RPBE predicts that LiTlSnSb2 (space group P-4m2) has a density of states within about 0.2 eV of the Fermi level of 0.270 states/eV per atom. PBE predicts that BaZrS2 (space group R-3m) (+1.5% uniaxial strain along [1-100]) has a density of states within about 0.2 eV of the Fermi level of 0.513 states/eV per atom, a mean Fermi velocity of 3.753 10⁵ m/s, an energy relative to the unstrained cell of 0.944 meV/atom and a uniaxial stress, positive in tension of 0.960 GPa. AM05+SOC gives CaF2-type nickel disilicide a density of states within about 0.2 eV of the Fermi level of 0.297 states/eV per atom and a mean Fermi velocity of 6.498 10⁵ m/s. PBEsol predicts that TiCu (space group P-6m2, No. 187) has a density of states within about 0.2 eV of the Fermi level of 1.073 states/eV per atom and a mean Fermi velocity of 2.931 10⁵ m/s. PBEsol predicts that CaCdSn (space group P-62m, No. 189) has a density of states within about 0.2 eV of the Fermi level of 0.140 states/eV per atom. PBE predicts that an isolated sheet of hafnium ditelluride has a density of states within about 0.2 eV of the Fermi level of 0.243 states/eV per atom. PBE predicts that CoNi3Ge2Si2 (space group Pm, No. 6) (+1.5% uniaxial deformation along [010]) has a density of states within about 0.2 eV of the Fermi level of 0.304 states/eV per atom. LDA gives WVS4 (space group P-6m2, No. 187) a density of states within about 0.2 eV of the Fermi level of 0.505 states/eV per atom and a largest spin moment on one atom of 0.000 μB. PW91 gives Fe2Pt3Pd3 (space group P4mm, No. 99) a density of states within about 0.2 eV of the Fermi level of 0.982 states/eV per atom, a spin polarisation near the Fermi level of -40.28 % and a largest spin moment on one atom of 3.205 μB. PBEsol gives MoNb2N3 (space group P-3m1, No. 164) a density of states within about 0.2 eV of the Fermi level of 0.533 states/eV per atom. PBE gives divanadium hydride (space group C222, No. 21) (under biaxial strain of -2.4% in the (100) plane, other dimensions fixed) a density of states within about 0.2 eV of the Fermi level of 0.644 states/eV per atom, a mean Fermi velocity of 3.418 10⁵ m/s, an energy relative to the unstrained cell of 17.45 meV/atom and a mean in-plane stress, positive in tension of -12.34 GPa. r2SCAN gives PdRuCo8 (space group P2/m) (-3% biaxial strain in the (010) plane) a density of states within about 0.2 eV of the Fermi level of 0.842 states/eV per atom, a spin polarisation near the Fermi level of -55.61 % and a largest spin moment on one atom of 1.992 μB.